formula	symmetry	system	theory	remark	result
Ag3 Ni3 Sn2	Pmm2	-	SevenNet-0 (machine-learned potential)	-	energy of formation 0.05 eV per atom
Nb1 Ta1 Te4	P-6m2	-	rev-vdW-DF2	-	density 8.076 g/cm³; mean distance to the nearest neighbour 2.805 Å; lattice constant a 3.662 Å; lattice constant c 13.88 Å; mean distance from the Ta site to its 6 nearest neighbours 2.804 Å
CrBr2	P42/mnm	at 3 GPa	r2SCAN+rVV10	-	net moment 1.33 μB per atom
Ge1 Si1	P3m1	-	r²SCAN	-	bulk modulus 85 GPa
HfSi2C2Sn	P3m1	-	GGA-PBEsol	-	volume 15.6 Å³ per atom
Li1 Ru1 Zn2	Fm-3m	-	PET-OMAD-S (machine-learned potential)	-	bulk modulus 121 GPa
Ge1 Hf1 O4	Cmmm	-	MACE-MPA-0 (machine-learned potential)	without LO-TO splitting	top optical phonon 763 cm⁻¹
Sc2PBr	P4/mmm	at 12 GPa	PET-MAD-S 1.6 (machine-learned potential)	without LO-TO splitting	top optical phonon 268 cm⁻¹